DFT results

Q: What does r²SCAN give for fluorite CoSi2 Σ11 (113)[1-10] STGB containing C substituted for Si (solute coverage 1.07 atoms/nm²)?
A: The shortest C–Si interatomic distance is 1.88 Å, the shortest C–Co interatomic distance is 2.13 Å and the dilation normal to the GB plane relative to the clean GB is -0.06 Å.

Task: estimate the r²SCAN result for C migration by the interstitial mechanism in TiSi2 [Fddd] (with a the shortest axis and c the longest, at the highest saddle for diffusion along [100], C next to 3 Si and 2 Ti).
Answer: minimum C-Si distance 1.88 Å, minimum C-Ti distance 2.01 Å, distance between the C atom and the closest Si site of the perfect lattice 1.54 Å and site-to-site distance d for the C jump 1.18 Å